r2SCAN run on tungsten disilicide (I4/mmm), C11b-type structure, isotropic in-plane tensile strain in (100), perpendicular lattice spacing optimized (remark: past the first instability in r2SCAN) finished: length of the most stretched W–Si bond at 10% biaxial strain = 2.929 Å, length of the most stretched W–Si bond at 11.4% biaxial strain = 2.985 Å, length of the most stretched W–Si bond at 12% biaxial strain = 3.009 Å, length of the most stretched W–Si bond at 13% biaxial strain = 3.054 Å, length of the most stretched W–Si bond at 14% biaxial strain = 3.106 Å